Simulation summary

HfTi2N3 in No. 129, neutral Ti-on-Hf antisite, relative to the pure elements, supercell of 48 atoms; r2SCAN (remark: doubtful); defect formation energy: -0.23 eV
ScPtZn in No. 63, neutral interstitial B atom, relative to the pure elements, supercell of 36 atoms; HSE06 (remark: doubtful: it includes the strain energy of another functional's geometry); defect formation energy: 1.83 eV
Ga2AlN3 in No. 20, neutral interstitial H atom, relative to the pure elements, supercell of 48 atoms; LDA (remark: doubtful: it includes the strain energy of another functional's geometry); defect formation energy: 2.67 eV
VW5N6 in No. 187, neutral missing N atom (site 1 of 3), relative to the pure elements, supercell of 48 atoms; MACE-MPA-0 (machine-learned potential); defect formation energy: 1.33 eV